Calculated properties

Formula & Space group & Method & Result \\
\hline
yttrium palladium carbide Y$_{4}$PdC$_{2}$ & Cmcm & r2SCAN meta-GGA & zz component of the Pd electric-field-gradient tensor in its principal axis system -5.88 ×10²¹ V/m²; EFG asymmetry (Pd) 0.04; Pd quadrupolar coupling magnitude 93.8 MHz; highest NQR transition frequency for Pd 28.1 MHz; zz component of the C electric-field-gradient tensor in its principal axis system 0.38 ×10²¹ V/m²; EFG asymmetry (C) 0.82 \\
intermetallic CaLa$_{2}$Cu & P4/mmm & r2SCAN meta-GGA & zz component of the Ca electric-field-gradient tensor in its principal axis system -0.48 ×10²¹ V/m²; EFG asymmetry (Ca) 0.00; Ca quadrupolar coupling magnitude 0.478 MHz; highest NQR transition frequency for Ca 0.102 MHz; zz component of the La electric-field-gradient tensor in its principal axis system 6.31 ×10²¹ V/m²; EFG asymmetry (La) 0.00 \\
ZrH$_{2}$S & R3m & r2SCAN meta-GGA & zz component of the Zr electric-field-gradient tensor in its principal axis system 1.09 ×10²¹ V/m²; EFG asymmetry (Zr) 0.00; Zr quadrupolar coupling magnitude 4.62 MHz; highest NQR transition frequency for Zr 1.39 MHz; zz component of the S electric-field-gradient tensor in its principal axis system 2.51 ×10²¹ V/m²; EFG asymmetry (S) 0.00 \\
potassium lithium cadmium fluoride K$_{2}$LiCdF$_{6}$ & Fm-3m & r2SCAN meta-GGA & zz component of the K electric-field-gradient tensor in its principal axis system 0.00 ×10²¹ V/m²; zz component of the Li electric-field-gradient tensor in its principal axis system 0.00 ×10²¹ V/m²; zz component of the Cd electric-field-gradient tensor in its principal axis system 0.00 ×10²¹ V/m²; zz component of the F electric-field-gradient tensor in its principal axis system 12.5 ×10²¹ V/m²; EFG asymmetry (F) 0.00 \\
Cs2Cr2USe6 & C2/m & r2SCAN+rVV10 & zz component of the Cs electric-field-gradient tensor in its principal axis system -15.2 ×10²¹ V/m²; EFG asymmetry (Cs) 0.10; Cs quadrupolar coupling magnitude 1.26 MHz; highest NQR transition frequency for Cs 0.269 MHz; zz component of the Cr electric-field-gradient tensor in its principal axis system -0.68 ×10²¹ V/m²; EFG asymmetry (Cr) 0.19 \\
Tl$_{2}$BiSbSe$_{4}$ & Imma & r2SCAN+rVV10 & zz component of the Bi electric-field-gradient tensor in its principal axis system 4.22 ×10²¹ V/m²; EFG asymmetry (Bi) 0.07; Bi quadrupolar coupling magnitude 43.0 MHz; highest NQR transition frequency for Bi 7.17 MHz; zz component of the Sb electric-field-gradient tensor in its principal axis system 2.60 ×10²¹ V/m²; EFG asymmetry (Sb) 0.07 \\
BaSrPd2Al4 & Amm2 & r2SCAN meta-GGA & zz component of the Ba electric-field-gradient tensor in its principal axis system -11.4 ×10²¹ V/m²; EFG asymmetry (Ba) 0.92; Ba quadrupolar coupling magnitude 65.2 MHz; highest NQR transition frequency for Ba 36.9 MHz; zz component of the Sr electric-field-gradient tensor in its principal axis system 7.19 ×10²¹ V/m²; EFG asymmetry (Sr) 0.96 \\
Ge$_{4}$Se$_{3}$S & Pmn2$_{1}$ & r2SCAN meta-GGA & zz component of the S electric-field-gradient tensor in its principal axis system 2.66 ×10²¹ V/m²; EFG asymmetry (S) 0.32; S quadrupolar coupling magnitude 4.46 MHz; highest NQR transition frequency for S 2.27 MHz \\